First-principles data

Q: What does r²SCAN+rVV10 give for hexagonal ordered Ta₀.₅Nb₀.₅Se₂ (P6̄m2)?
A: The magnitude of the Nb quadrupole coupling constant is 60.6 MHz and the highest-frequency Nb NQR line is 10.1 MHz.

Task: estimate the r²SCAN result for rhombohedral Cu₃ScSe₃ (R3̄).
Answer: magnitude of the Sc quadrupole coupling constant 3.12 MHz, highest-frequency Sc NQR line 0.669 MHz, EFG Vzz (Se) 3.25 ×10²¹ V/m² and EFG asymmetry parameter η at the Se site 0.46